Calculated properties

formula & space group & case & functional & plasma energy of the free electrons [eV] \\
\hline
RbNaBi2 & P4/mmm & - & r²SCAN+rVV10, from the optical spectrum & 6.47 \\
SnNbS2 & P6_3/mmc, no. 194 & - & r²SCAN, from the optical spectrum & 4.26 \\
BaCdPb3 & I4mm & - & r²SCAN, from the optical spectrum & 4.79 \\
SrCa2Pt & Cmcm, no. 63 & - & r²SCAN, from the optical spectrum & 2.50 \\
Pd2Cu2Zn3Sn & R-3m, no. 166 & - & r²SCAN+rVV10, from the optical spectrum & 8.30 \\
TlPbTe2Cl2 & P2_1/m, no. 11 & - & r²SCAN+rVV10, from the optical spectrum & 5.35 \\
CoIrP & F-43m, no. 216 & - & r²SCAN, from the optical spectrum & 6.73 \\
Mg2Pd4GeSi & P4/mmm & - & r²SCAN, from the optical spectrum & 6.96 \\
ZrPtP & P-6m2, no. 187 & - & r²SCAN, from the optical spectrum & 4.50 \\
NiSeI & Pmmn & - & r²SCAN+rVV10, from the optical spectrum & 2.58 \\
ScAgSb2 & P4/nmm, no. 129 & wavelength: 1550, thickness: 10 & PBEsol, from the optical spectrum & 4.90 \\
UTc3C & Pm-3m, no. 221 & wavelength: 633, thickness: 10 & PBEsol, from the optical spectrum & 4.20 \\